Within RPBE, Sn diffusion along the coincidence interface of Cu(111) with Ta-terminated trigonal Ta2N(0001) (lattices matched 13:9 by surface cells, in-plane rotation 13.9°, Ta2N lattice strained to fit by -1.2% and -1.2%) (remark: the same calculation in r2SCAN missed its lab check; an idealized interface) is found to have an energy of substitutional Sn above the most favourable Sn configuration there of 0.00 eV and an excess energy of the Sn_Cu–V_Cu defect complex over the most favorable Sn state there of 0.30 eV.